Calculated properties

Calculations on AuAg₈ (#139) (under biaxial strain of +0.5% in the (001) plane) with GFN1-xTB (tight binding) yield a strain energy of 0.161 meV atom⁻¹ and an average in-plane stress (σxx + σyy)/2 (tensile > 0) of 0.282 GPa.